Q: What does scalar-relativistic CCSD(T) give for an isolated B⁰–Cd⁰ atom pair (lowest electronic state found, relative to the separate atoms) (remark: not checked against measurements)?
A: The interaction energy (1.5 Å apart) is 5.487 eV, the interaction energy (1.6 Å apart) is 3.505 eV, the interaction energy (1.8 Å apart) is 1.219 eV, the interaction energy (2 Å apart) is 0.329 eV and the interaction energy (2.2 Å apart) is -0.057 eV.

Q: What does scalar-relativistic r2SCAN give for an isolated P⁰–Cu⁰ atom pair (lowest electronic state found, relative to the separate atoms) (remark: not checked against measurements)?
A: The interaction energy (1.1 Å apart) is 34.62 eV, the interaction energy (1.2 Å apart) is 21.29 eV, the interaction energy (1.3 Å apart) is 12.64 eV, the interaction energy (1.4 Å apart) is 6.912 eV, the interaction energy (1.5 Å apart) is 3.118 eV and the interaction energy (1.6 Å apart) is 0.653 eV.

Q: What does scalar-relativistic PBE0 give for an isolated Si⁰–Ag⁰ atom pair (lowest electronic state found, relative to the separate atoms) (remark: not checked against measurements)?
A: The interaction energy (1.8 Å apart) is 0.982 eV, the interaction energy (2 Å apart) is -0.944 eV and the interaction energy (2.2 Å apart) is -1.659 eV.

Task: estimate the scalar-relativistic MP2 result for an isolated pair of neutral Sc and As atoms (lowest electronic state found, relative to the separate atoms) (remark: not checked against measurements).
Answer: interaction energy (0.25 Å apart) 7595.1 eV, interaction energy (0.3 Å apart) 4931.9 eV, interaction energy (0.35 Å apart) 3391.6 eV, interaction energy (0.4 Å apart) 2433.0 eV, interaction energy (0.45 Å apart) 1724.7 eV and interaction energy (0.5 Å apart) 1231.0 eV

Task: estimate the scalar-relativistic PBE0 result for an isolated Be⁰–Kr⁰ atom pair (lowest electronic state found, relative to the separate atoms) (remark: not checked against measurements).
Answer: interaction energy (2.4 Å apart) 0.656 eV, interaction energy (2.6 Å apart) 0.407 eV, interaction energy (2.8 Å apart) 0.244 eV, interaction energy (3 Å apart) 0.140 eV, interaction energy (3.25 Å apart) 0.064 eV and interaction energy (3.5 Å apart) 0.025 eV

Q: What does scalar-relativistic CCSD(T) give for an isolated Cl⁰–Pt⁰ atom pair (lowest electronic state found, relative to the separate atoms) (remark: not checked against measurements)?
A: The interaction energy (0.45 Å apart) is 2536.4 eV, the interaction energy (0.5 Å apart) is 1831.5 eV, the interaction energy (0.6 Å apart) is 1020.9 eV, the interaction energy (0.7 Å apart) is 604.2 eV, the interaction energy (0.8 Å apart) is 362.4 eV and the interaction energy (0.9 Å apart) is 218.6 eV.

Q: What does scalar-relativistic Hartree-Fock give for an isolated Fe⁰–Ba⁰ atom pair (lowest electronic state found, relative to the separate atoms) (remark: not checked against measurements)?
A: The interaction energy (2.2 Å apart) is 4.016 eV.

Q: What does scalar-relativistic r2SCAN give for an isolated pair of neutral Ge and Nb atoms (lowest electronic state found, relative to the separate atoms) (remark: not checked against measurements)?
A: The interaction energy (1.3 Å apart) is 40.00 eV, the interaction energy (1.4 Å apart) is 25.28 eV, the interaction energy (1.5 Å apart) is 15.66 eV, the interaction energy (1.6 Å apart) is 9.159 eV, the interaction energy (1.8 Å apart) is 1.706 eV and the interaction energy (2 Å apart) is -1.334 eV.

Task: estimate the scalar-relativistic ωB97M-V result for an isolated Ne⁰–Ca⁰ atom pair (lowest electronic state found, relative to the separate atoms) (remark: not checked against measurements).
Answer: interaction energy (2.6 Å apart) 0.241 eV, interaction energy (2.8 Å apart) 0.163 eV, interaction energy (3 Å apart) 0.105 eV, interaction energy (3.25 Å apart) 0.055 eV and interaction energy (3.5 Å apart) 0.024 eV

Task: estimate the scalar-relativistic ωB97M-V result for an isolated Y⁰–Te⁰ atom pair (lowest electronic state found, relative to the separate atoms) (remark: not checked against measurements).
Answer: interaction energy (0.8 Å apart) 608.6 eV, interaction energy (0.9 Å apart) 383.2 eV, interaction energy (1 Å apart) 252.4 eV, interaction energy (1.1 Å apart) 171.3 eV, interaction energy (1.2 Å apart) 117.8 eV and interaction energy (1.3 Å apart) 81.05 eV

Q: What does scalar-relativistic ωB97M-V give for an isolated pair of neutral He and Ga atoms (lowest electronic state found, relative to the separate atoms) (remark: not checked against measurements)?
A: The interaction energy (0.3 Å apart) is 523.8 eV, the interaction energy (0.35 Å apart) is 357.3 eV, the interaction energy (0.4 Å apart) is 254.7 eV, the interaction energy (0.45 Å apart) is 188.3 eV, the interaction energy (0.5 Å apart) is 142.9 eV and the interaction energy (0.6 Å apart) is 85.86 eV.

Task: estimate the scalar-relativistic MP2 result for an isolated Be⁰–Zr⁰ atom pair (lowest electronic state found, relative to the separate atoms) (remark: not checked against measurements).
Answer: interaction energy (0.35 Å apart) 995.7 eV, interaction energy (0.4 Å apart) 708.6 eV, interaction energy (0.45 Å apart) 514.1 eV, interaction energy (0.5 Å apart) 381.0 eV, interaction energy (0.6 Å apart) 222.4 eV and interaction energy (0.7 Å apart) 137.6 eV

Task: estimate the scalar-relativistic Hartree-Fock result for an isolated pair of neutral Cs and W atoms (lowest electronic state found, relative to the separate atoms) (remark: not checked against measurements).
Answer: interaction energy (0.4 Å apart) 8622.6 eV, interaction energy (0.45 Å apart) 5971.3 eV, interaction energy (0.5 Å apart) 4283.5 eV, interaction energy (0.6 Å apart) 2369.1 eV, interaction energy (0.7 Å apart) 1370.5 eV and interaction energy (0.8 Å apart) 821.7 eV

Q: What does scalar-relativistic MP2 give for an isolated pair of neutral Mg and Pb atoms (lowest electronic state found, relative to the separate atoms) (remark: not checked against measurements; lacks spin-orbit coupling, which matters here)?
A: The interaction energy (1.6 Å apart) is 12.36 eV, the interaction energy (1.8 Å apart) is 5.815 eV, the interaction energy (2 Å apart) is 2.421 eV, the interaction energy (2.2 Å apart) is 0.670 eV, the interaction energy (2.4 Å apart) is -0.180 eV and the interaction energy (2.6 Å apart) is -0.533 eV.

Q: What does scalar-relativistic PBE0 give for an isolated Kr⁰–Zr⁰ atom pair (lowest electronic state found, relative to the separate atoms) (remark: not checked against measurements)?
A: The interaction energy (2.2 Å apart) is 2.117 eV, the interaction energy (2.4 Å apart) is 0.879 eV, the interaction energy (2.6 Å apart) is 0.336 eV, the interaction energy (2.8 Å apart) is 0.113 eV and the interaction energy (3 Å apart) is 0.028 eV.

Q: What does scalar-relativistic PBE0 give for an isolated Mn⁰–Pb⁰ atom pair (lowest electronic state found, relative to the separate atoms) (remark: not checked against measurements; lacks spin-orbit coupling, which matters here)?
A: The interaction energy (1.6 Å apart) is 16.23 eV, the interaction energy (1.8 Å apart) is 6.386 eV, the interaction energy (2 Å apart) is 1.806 eV, the interaction energy (2.2 Å apart) is -0.266 eV and the interaction energy (2.4 Å apart) is -1.120 eV.

Task: estimate the scalar-relativistic MP2 result for an isolated Be⁰–P⁰ atom pair (lowest electronic state found, relative to the separate atoms) (remark: not checked against measurements).
Answer: interaction energy (0.3 Å apart) 699.6 eV, interaction energy (0.35 Å apart) 498.6 eV, interaction energy (0.4 Å apart) 360.1 eV, interaction energy (0.45 Å apart) 263.8 eV, interaction energy (0.5 Å apart) 196.2 eV and interaction energy (0.6 Å apart) 114.3 eV

Task: estimate the scalar-relativistic r2SCAN result for an isolated He⁰–Te⁰ atom pair (lowest electronic state found, relative to the separate atoms) (remark: not checked against measurements).
Answer: interaction energy (0.1 Å apart) 6964.6 eV, interaction energy (0.125 Å apart) 4812.9 eV, interaction energy (0.15 Å apart) 3515.1 eV, interaction energy (0.2 Å apart) 2099.5 eV, interaction energy (0.25 Å apart) 1355.1 eV and interaction energy (0.3 Å apart) 906.0 eV

Task: estimate the scalar-relativistic CCSD(T) result for an isolated pair of neutral F and W atoms (lowest electronic state found, relative to the separate atoms) (remark: not checked against measurements; lacks spin-orbit coupling, which matters here).
Answer: interaction energy (1.4 Å apart) 1.409 eV, interaction energy (1.5 Å apart) -1.882 eV and interaction energy (1.6 Å apart) -3.808 eV

Q: What does scalar-relativistic Hartree-Fock give for an isolated pair of neutral Ar and W atoms (lowest electronic state found, relative to the separate atoms) (remark: not checked against measurements; lacks spin-orbit coupling, which matters here)?
A: The interaction energy (2.8 Å apart) is 0.489 eV, the interaction energy (3 Å apart) is 0.317 eV and the interaction energy (3.25 Å apart) is 0.183 eV.

Q: What does scalar-relativistic CCSD(T) give for an isolated pair of neutral Ti and Rb atoms (lowest electronic state found, relative to the separate atoms) (remark: not checked against measurements)?
A: The interaction energy (1.5 Å apart) is 19.92 eV, the interaction energy (1.6 Å apart) is 13.83 eV, the interaction energy (1.8 Å apart) is 6.699 eV and the interaction energy (2 Å apart) is 3.353 eV.

Task: estimate the scalar-relativistic ωB97M-V result for an isolated pair of neutral Ni and Cu atoms (lowest electronic state found, relative to the separate atoms) (remark: not checked against measurements).
Answer: interaction energy (0.25 Å apart) 8545.7 eV, interaction energy (0.3 Å apart) 5534.4 eV, interaction energy (0.35 Å apart) 3792.0 eV, interaction energy (0.4 Å apart) 2575.0 eV, interaction energy (0.45 Å apart) 1759.6 eV and interaction energy (0.5 Å apart) 1233.3 eV

Task: estimate the scalar-relativistic MP2 result for an isolated Ru⁰–Re⁰ atom pair (lowest electronic state found, relative to the separate atoms) (remark: not checked against measurements; lacks spin-orbit coupling, which matters here; less sure, as one determinant describes the pair poorly).
Answer: interaction energy (1.8 Å apart) -1.941 eV

Q: What does scalar-relativistic PBE0 give for an isolated Cs⁰–Ir⁰ atom pair (lowest electronic state found, relative to the separate atoms) (remark: not checked against measurements; lacks spin-orbit coupling, which matters here)?
A: The interaction energy (1.2 Å apart) is 133.5 eV, the interaction energy (1.3 Å apart) is 84.30 eV, the interaction energy (1.4 Å apart) is 52.93 eV, the interaction energy (1.5 Å apart) is 32.75 eV, the interaction energy (1.6 Å apart) is 19.70 eV and the interaction energy (1.8 Å apart) is 5.945 eV.